DFT results

At the transition-state theory on rev-vdW-DF2//r2SCAN+rVV10 level, H2 adsorbed on methylated amorphous SiO2 (a model of SiOCH), with 2.8 Si-CH3 and 1.4 OH per nm², carrying the product of O-H* + CoCp2 → O-Co(C5H5)* + CpH (surface cell area 1.45 nm²) (remark: not checked against measurements; one patch of a glass that a learned potential made; the precursor's own reaction is doubtful; the slab may have a lower form) shows a log10 k$_{des}$ (k$_{des}$ in s⁻¹) for desorption of the intact molecule at 150 °C of 8.4, a log10 k$_{des}$ (k$_{des}$ in s⁻¹) for desorption of the intact molecule at 250 °C of 9.8, a log10 k$_{des}$ (k$_{des}$ in s⁻¹) for desorption of the intact molecule at 350 °C of 10.8 and a log10 k$_{des}$ (k$_{des}$ in s⁻¹) for desorption of the intact molecule at 450 °C of 11.5. At the transition-state theory on optB88-vdW//r2SCAN+rVV10 level, an inhibitor layer of benzaldehyde (bound by benzaldehyde → benzaldehyde*) on pristine TiN(100) (lateral cell area 1.78 nm², 0.6 molecules per square nanometre) (remark: r2SCAN+rVV10 missed its lab check on layers' densities and losses) shows a log10 k$_{des}$ (k$_{des}$ in s⁻¹) for desorption of the intact molecule at 150 °C of -1.8, a log10 k$_{des}$ (k$_{des}$ in s⁻¹) for desorption of the intact molecule at 250 °C of 2.2, a log10 k$_{des}$ (k$_{des}$ in s⁻¹) for desorption of the intact molecule at 350 °C of 4.9 and a log10 k$_{des}$ (k$_{des}$ in s⁻¹) for desorption of the intact molecule at 450 °C of 6.9. According to transition-state theory on ωB97M-V//r2SCAN+rVV10, tetrakis(dimethylamido)hafnium adsorbed on a full inhibitor layer of pinacolborane (bound by HBpin + H* → BC6H12O2* + H2; 3.3 per nm²) on a-HfO$_{2}$ (6.7 OH/nm²) (surface cell area 1.19 nm²) (remark: not checked against measurements; one patch of a glass that a learned potential made; with estimated vibrations) has a log10 k$_{des}$ (k$_{des}$ in s⁻¹) for desorption of the intact molecule at 150 °C of 11.3 and a log10 k$_{des}$ (k$_{des}$ in s⁻¹) for desorption of the intact molecule at 250 °C of 12.8.